{"formula": "CIr₂Ni₄Sn₂", "sg": "P4/mmm, No. 123", "xc": "r2SCAN", "heat of formation [eV per atom]": -0.04}